Task: estimate the DFT-HSE06 result for NbCo<sub>2</sub> (P6<sub>3</sub>/mmc, no. 194) (-1.5% biaxial strain parallel to (10-10)).
Answer: calculated E<sub>gap</sub> 0.00 eV
In experiments on unstrained NbCo2 (MgCu2 type, Fd-3m), the band gap is 0 eV (a metal, no gap).

Task: estimate the WC result for Mn2SeTe (Pmmn) (on the lattice of Cd2SeTe).
Answer: magnetization M 2.44 μB per atom

Task: estimate the DFT-PBEsol result for La<sub>2</sub>Lu<sub>2</sub>SiGeO (Cmmm, no. 65).
Answer: ΔH<sub>f</sub> -1.43 eV per atom

Task: estimate the rSCAN result for V<sub>3</sub>As<sub>2</sub> (P4/m, no. 83) (remark: doubtful: it includes the strain energy of another functional's geometry).
Answer: ΔH<sub>f</sub> -0.60 eV per atom

Task: estimate the SOGGA11 result for HfMnAuRh (F-43m, no. 216).
Answer: lowest zone-center optical phonon frequency (negative if imaginary) 54.47 cm-1

Q: What does DD-r2SCANH give for AlGaTe<sub>2</sub> (Cm, no. 8) (-3% biaxial strain parallel to (001))?
A: The calculated minimum direct energy gap is 2.542 eV.

Q: What does DFT-r2SCAN give for Ta<sub>4</sub>C<sub>3</sub>P (R-3m, no. 166)?
A: The DOS near E<sub>F</sub> (about ±0.2 eV) is 0.357 states/eV per atom, the modulus of rigidity (Hill average) is 146.7 GPa, the E<sub>VRH</sub> is 375.3 GPa, the C11 is 498.5 GPa, the C12 is 142.1 GPa and the C13 is 202.0 GPa.

Task: estimate the DFT-r2SCAN result for an isolated sheet of W<sub>3</sub>ZrS<sub>7</sub>Se.
Answer: work function φ 5.90 eV